Within r2SCAN+rVV10 with HSE06 band edges, R-3m Bi2Te3(0001) on R-3m KNdTe2(0001) (remark: 4f levels left out) is found to have a hole barrier from the film into the substrate of -0.815 eV and an electron barrier from the substrate into the film of -2.14 eV.
monoclinic TaAs₂(101̄) on a cubic TaN(100) substrate, lattice match 2 was studied in r2SCAN+rVV10, where its work per unit area to separate the interface into two free surfaces equals 1.56 J/m^2, its shortest nearest-neighbour distance across the interface equals 2.55 Å and its contact potential difference Φ(film) − Φ(substrate) equals 1.82 eV.